crystal  symmetry  case  functional  AMSET-calculated electron mobility μ_e at 300 K [cm2/V·s]  AMSET electron mobility along the second-best axis at 300 K [cm2/V·s]  ratio of POP to total scattering rate for electrons in the pristine crystal at T = 300 K [%]  inverse electron lifetime due to polar phonons in the impurity-free crystal at 300 K [per ps]  AMSET-calculated mobility at 300 K for an electron concentration of 10¹⁹ cm⁻³ [cm2/V·s]  AMSET n-type conductivity at 300 K for n = 10¹⁹ cm⁻³ [S/cm]  observed
InGaO₃  R-3  temperature: 300, bands: hse06, carriers: electrons, doping: 19  AMSET (r2SCAN's bands fitted to HSE06's, with spin-orbit coupling)  355  354  97  20.5  217  348  InGaO3 (C2/m): electron mobility 10 cm²/(V s) (film, 4e+20 carriers per cm³, Hall mobility)